Calculated properties

[DFT (PBEsol)] ordered HgSe0.2Te0.8 in Imm2, no. 44 (remark: without LO-TO splitting): ω_max(Γ) = 160 1/cm
[SevenNet-0 (machine-learned potential)] NiIn2 in Fm-3m (remark: without LO-TO splitting): ω_max(Γ) = 134 1/cm
[r2SCAN meta-GGA] AuCuSb2Se4 in I-4 (remark: without LO-TO splitting): ω_max(Γ) = 166 1/cm
[MACE-MPA-0 (machine-learned potential)] AsNiY in P63/mmc, no. 194 (remark: without LO-TO splitting): ω_max(Γ) = 259 1/cm
[r2SCAN meta-GGA] AlF5Mn in Immm, no. 71, +1.6% biaxial strain in the (100) plane (remark: without LO-TO splitting): ω_max(Γ) = 709 1/cm
[DFT (PBEsol)] ordered Sn0.5Si0.5O2 in Pmmm, no. 47 (remark: without LO-TO splitting): ω_max(Γ) = 902 1/cm
[PET-OMat-S (machine-learned potential)] B6Ge in R-3m, no. 166 (remark: without LO-TO splitting): ω_max(Γ) = 941 1/cm
[DFT (PBEsol)] Be3Se2Te3Zn2 in R3m, no. 160 (remark: without LO-TO splitting): ω_max(Γ) = 526 1/cm